NaLi2Se2S7 (Imm2, orthorhombic) by HSE (remark: doubtful: the cell and its end members may not have kept one structure) => mixing energy relative to NaLi2Se9 and NaLi2S9 in the Imm2 structure 7.231 meV atom⁻¹